First-principles data

| compound | system | theory | remark | vibrational frequency of O in the fixed host (lower of two modes across the path) [cm⁻¹] | vibrational frequency of O in the fixed host (higher of two modes across the path) [cm⁻¹] |
|---|---|---|---|---|---|
| saddle point for O migration into the Cu(111) surface | 5.9 oxygen atoms per square nanometre adsorbed (3 per cell), the most weakly bound one between its most stable site up to 2.15 Å deep and its most stable site 2.15 to 4.3 Å deep, the others staying on the surface | rev-vdW-DF2 | the saddle leads to a state with another adatom moved | 623 | 638 |